We ran GGA-PBEsol on Ga3P2N (space group Cmc21) (+0.8% strain applied along the [001] axis) and found that its theoretical E_g is 1.49 eV. When Ni6BGa2 (space group P-62m) is calculated with GGA-PBE, the E_form is -0.31 eV per atom.